DFT results

Compound	System	Theory	Remark	Electron-impact ionization rate coefficient (Maxwellian electrons, kT = 2 eV) [m³/s]	Electron-impact ionization rate coefficient (Maxwellian electrons, kT = 3 eV) [m³/s]	Electron-impact ionization rate coefficient (Maxwellian electrons, kT = 5 eV) [m³/s]	Electron-impact ionization rate coefficient (Maxwellian electrons, kT = 10 eV) [m³/s]
gaseous TaCl2(OH)	name: dichloro(hydroxo)tantalum	binary-encounter-Bethe (BEB) theory on Hartree-Fock orbitals with an ωB97M-V threshold	not checked against measurements; Hartree-Fock's electronic state may differ from DFT's; a ground state's spin is unsure; spin-contaminated	7.7e-16	4.3e-15	2.2e-14	9.8e-14